DFT results

compound  space group  system  theory  remark  result
Sr2AgCu3P4  P-4m2  neutral Cu vacancy (5-fold site), 30-atom cell, from the pure elements  rVV10  doubtful: it includes the strain energy of another functional's geometry  ΔE_f 0.96 eV
Co4Ni5(001) surface  I4/mmm  d_slab = 3.5 Å  r2SCAN+rVV10  -  vacuum work function 4.81 eV